DFT-LDA gives the (110) surface of ScTiO in P4/nmm (4.4 Å film) (remark: doubtful: it includes the strain energy of another functional's geometry) a surface energy of 1.66 J/m2. SCAN+rVV10 predicts that the (100) surface of HfTaSi in P4/nmm (9.5 Å film) has a density of states within about 0.2 eV of the Fermi level of 0.760 states/eV per atom. SevenNet-0+D3(BJ) (machine-learned potential) gives the Bi_{Te} defect (site 1 of 5) in ordered Mg0.25Cd0.5Zn0.25Te in C2, monoclinic (site fraction 1/16) a substitution energy of 1.24 eV. SOGGA predicts that WNaCs2F6 in Fm-3m, cubic (remark: doubtful: the average over energy may be far from the value at the Fermi level itself, and can even change the other way) has a density of states within about 0.4 eV of the Fermi level of 0.836 states/eV per atom.